First-principles data

We ran r²SCAN on Zr₁₂Sn₂RuO₂₈(PO₄) in I4̄2m and found that its crystal density is 6.10 g/cc, its decomposition energy ΔE_d (compound minus competing phases) is 98 meV per atom and its cohesive energy per atom is 6.84 eV atom⁻¹.

We ran r²SCAN on Ni₁₁Ir₂₄Sb (nickel iridium antimonide) in Pmmm (remark: the magnetic order is undecided) and found that its maximum local moment m_max is 0.29 μB, its saturation magnetization is 0.03 T and its Fermi-level spin polarization magnitude is 0.00 %.

Experimentally, ScAlO3 (perovskite, Pnma) has a density of 4.28 g/cm³. When ScAlO₃ (scandium aluminate) in C2/m is calculated with r²SCAN, the crystal density is 3.55 g/cc, the decomposition energy ΔE_d (compound minus competing phases) is 30 meV per atom and the cohesive energy per atom is 6.78 eV atom⁻¹.

When Sr₄Ta₄O₁₃(O₂) in Cm is calculated with HSE, the calculated minimum direct band gap is 4.23 eV.